Simulation summary

tetragonal CuN3 (#141), (310) facet; r2SCAN+rVV10 (remark: perhaps lowered by a distortion); surface energy 0.16 J/m2
Ti2Fe7Al2Si (Immm), (011) surface; r2SCAN; surface energy 2.43 J/m2
orthorhombic CsYAgTe3 (#63), (152) facet; r2SCAN+rVV10; surface energy 0.40 J/m2
orthorhombic YWN3 (#33), (010) facet; r2SCAN; surface energy 1.54 J/m2
tetragonal GaHf2TaO8 (#121), (100) facet; r2SCAN; surface energy 1.50 J/m2
Zr6ReOs2 (I4/mcm), (112) surface; r2SCAN; surface energy 2.01 J/m2
tetragonal Th4TiGe4MoN14 (#81), (211) facet; r2SCAN; surface energy 1.53 J/m2
MoAs2Te2 (P63/mmc), (10-17) surface; r2SCAN+rVV10 (remark: may be polar); surface energy 0.71 J/m2
hexagonal YZnAl (#194), (0001) facet; r2SCAN; surface energy 1.32 J/m2
perovskite LaLuO3, (210) facet; r2SCAN; surface energy 1.39 J/m2
orthorhombic LiY2Mg2AlB12 (#62), (001) facet; r2SCAN; surface energy 2.12 J/m2
orthorhombic Tl5TiF9 (#26), (110) facet; r2SCAN; surface energy 0.17 J/m2
trigonal SbAsSe3 (#156), (0001) facet; r2SCAN+rVV10; surface energy 0.16 J/m2
Nb6IrSi (Pm-3), (221) surface; r2SCAN; surface energy 2.50 J/m2
Ti2NbCdB4 (P3m1), (0001) surface; r2SCAN; surface energy 1.45 J/m2
tetragonal CeZr2GeO8 (#121), (001) facet; r2SCAN; surface energy 1.10 J/m2
orthorhombic Y2BiO2 (#64), (312) facet; r2SCAN+rVV10 (remark: perhaps lowered by a distortion); surface energy 1.00 J/m2
orthorhombic BaCdO2 (#62), (001) facet; r2SCAN; surface energy 0.91 J/m2
orthorhombic HgCd2SeS2 (#36), (310) facet; r2SCAN+rVV10; surface energy 0.42 J/m2
cubic NaAc3GeTe3 (#221), (110) facet; r2SCAN+rVV10; surface energy 0.74 J/m2
Mn2Ge3O8 (C2/m), (100) surface; r2SCAN+U; surface energy 0.84 J/m2
triclinic Y5Th3B20 (#1), (111) facet; r2SCAN; surface energy 1.64 J/m2
SrAcGaTiO6 (P42/mmc), (210) surface; r2SCAN; surface energy 1.44 J/m2
trigonal PbSn2PoTe2 (#156), (01-12) facet; r2SCAN+rVV10; surface energy 0.33 J/m2